Simulation summary

We ran CCSD(T)//ωB97X-D3(BJ) on the splitting of a free CH2 molecule into neutral CH and H fragments (remark: not checked against measurements) and found that its dissociation energy at 0 K is 4.28 eV. We ran CCSD(T)//ωB97X-D3(BJ) on the gas-phase dissociation CF2I2 → CF2I + I (remark: not checked against measurements) and found that its dissociation energy at 0 K is 1.98 eV. We ran CCSD(T)//ωB97X-D3(BJ) on the gas-phase dissociation SnF(OH) → Sn(OH) + F (remark: not checked against measurements) and found that its dissociation energy at 0 K is 5.35 eV. We ran PBE0-D3(BJ)//ωB97X-D3(BJ) on the gas-phase dissociation GaMe2(SiMe3) → GaMe2 + SiMe3 (remark: not checked against measurements) and found that its dissociation energy at 0 K is 2.84 eV. We ran r2SCAN-D4//ωB97X-D3(BJ) on the gas-phase dissociation CFI → CI + F (remark: not checked against measurements) and found that its dissociation energy at 0 K is 4.96 eV. When the gas-phase dissociation AlH(NMe2) → AlH + NMe2 is calculated with ωB97M-V//ωB97X-D3(BJ) (remark: not checked against measurements), the dissociation energy at 0 K is 2.30 eV. When the splitting of a free CoOBr2 molecule into neutral CoOBr and Br fragments is calculated with B2GP-PLYP-D3(BJ)//ωB97X-D3(BJ) (remark: not checked against measurements; the double hybrid and the other functionals disagree), the dissociation energy at 0 K is 0.35 eV. When the gas-phase dissociation Mo(CO)3(PMe3) → Mo(CO)3 + PMe3 is calculated with r2SCAN-D4//ωB97X-D3(BJ) (remark: not checked against measurements), the dissociation energy at 0 K is 1.80 eV. We ran B2GP-PLYP-D3(BJ)//ωB97X-D3(BJ) on the splitting of a free TaOF2 molecule into neutral TaOF and F fragments (remark: not checked against measurements) and found that its dissociation energy at 0 K is 6.74 eV. When the gas-phase dissociation TeHMe → TeMe + H is calculated with ωB97M-V//ωB97X-D3(BJ) (remark: not checked against measurements), the dissociation energy at 0 K is 2.65 eV. When the gas-phase dissociation GaMe2(OCH2CF3) → GaMe2 + OCH2CF3 is calculated with r2SCAN-D4//ωB97X-D3(BJ) (remark: not checked against measurements), the dissociation energy at 0 K is 4.10 eV. We ran PBE0-D3(BJ)//ωB97X-D3(BJ) on the splitting of a free CHFBr molecule into neutral CHF and Br fragments (remark: not checked against measurements) and found that its dissociation energy at 0 K is 3.11 eV. We ran CCSD(T)//ωB97X-D3(BJ) on the gas-phase dissociation AsH(tBu) → AsH + tBu (remark: not checked against measurements) and found that its dissociation energy at 0 K is 2.21 eV. We ran B2GP-PLYP-D3(BJ)//ωB97X-D3(BJ) on the splitting of a free GaFCl2 molecule into neutral GaFCl and Cl fragments (remark: not checked against measurements) and found that its dissociation energy at 0 K is 4.09 eV. We ran CCSD(T)//ωB97X-D3(BJ) on the splitting of a free [GaH3]2 molecule into two separate GaH3 monomers (remark: not checked against measurements) and found that its dissociation energy at 0 K is 1.04 eV. We ran r2SCAN-D4//ωB97X-D3(BJ) on the splitting of a free CCl2I2 molecule into neutral CCl2I and I fragments (remark: not checked against measurements) and found that its dissociation energy at 0 K is 1.38 eV.